Simulation summary

rock salt Zn0.67Mg0.33O with Ti on 2.08% of the cation sites and compensating vacancies on 2.08% of the cation sites, stress-free, one quasi-random Zn30Mg16TiO48 cell by HSE06 on r²SCAN+rVV10 geometries (remark: the same calculation in r2SCAN+rVV10 missed its lab check) => energy relative to the wurtzite phase 79.5 meV per formula unit
h-BN-like GaN with 6.25% Hf and 2.08% compensating vacancies on the cation sublattice, constrained to be planar, stress-free, one quasi-random Ga44Hf3N48 cell by DFT-LDA (remark: not checked against measurements) => energy relative to the wurtzite phase 375.8 meV per formula unit
layered hexagonal (held flat) GaN with Sc on 25% of the cation sites, with the dopants filling adjacent basal planes in turn, stress-free, Ga36Sc12N48 cell by DFT (PBEsol) (remark: not checked against measurements) => energy relative to the wurtzite phase 292.6 meV per formula unit
zb-AlN:Ca,Hf with Ca on 12.5% and Hf on 12.5% of cation sites, stress-free, one quasi-random Al36Ca6Hf6N48 cell by HSE06 on r²SCAN+rVV10 geometries (remark: not checked against measurements) => energy relative to the wurtzite phase 79.4 meV per formula unit
zinc blende GaN with Sc on 16.7% of the cation sites, stress-free, one quasi-random Ga40Sc8N48 cell by HSE06 on r²SCAN+rVV10 geometries (remark: not checked against measurements) => energy relative to the wurtzite phase 49.9 meV per formula unit
NaCl-type AlN with Zr on 12.5% of cation sites, compensated by 4.17% cation-site vacancies, stress-free, one quasi-random Al40Zr6N48 cell by DFT (PBEsol) (remark: the same calculation in r2SCAN+rVV10 missed its lab check) => energy relative to the wurtzite phase 133.1 meV per formula unit
rock salt Al0.75Sc0.25N with Mg on 4.17% of the cation sites and O on 4.17% of the anion sites, stress-free, one quasi-random Al34Sc12Mg2N46O2 cell by HSE06 on r²SCAN+rVV10 geometries (remark: the same calculation in r2SCAN+rVV10 missed its lab check) => energy relative to the wurtzite phase 151.1 meV per formula unit
cubic rocksalt (B1) Al0.75Sc0.25N with 8.33% gallium substitution on the cation sublattice, stress-free, one quasi-random Al32Sc12Ga4N48 cell by DFT (PBEsol) (remark: the same calculation in r2SCAN+rVV10 missed its lab check) => energy relative to the wurtzite phase 123.4 meV per formula unit
layered hexagonal phase of Ga0.75Sc0.25N with an yttrium cation fraction of 12.5%, constrained to stay flat, stress-free, one quasi-random Ga30Sc12Y6N48 cell by HSE06 on r²SCAN+rVV10 geometries (remark: not checked against measurements) => energy relative to the wurtzite phase 194.8 meV per formula unit
zb-AlN:Zn,V with Zn on 8.33% and V on 4.17% of cation sites, stress-free, one quasi-random Al42Zn4V2N48 cell by DFT-LDA (remark: not checked against measurements) => energy relative to the wurtzite phase 74.9 meV per formula unit
zinc blende AlN with Zn on 16.7% of the cation sites and V on 8.33% of the cation sites, stress-free, one quasi-random Al36Zn8V4N48 cell by r2SCAN meta-GGA (remark: not checked against measurements; a structure has almost no gap, so the k-mesh may be too coarse) => energy relative to the wurtzite phase 78.4 meV per formula unit
layered hexagonal phase of ZnO with a strontium cation fraction of 4.17%, constrained to stay flat, stress-free, one quasi-random Zn46Sr2O48 cell by DFT-LDA (remark: not checked against measurements) => energy relative to the wurtzite phase 129.3 meV per formula unit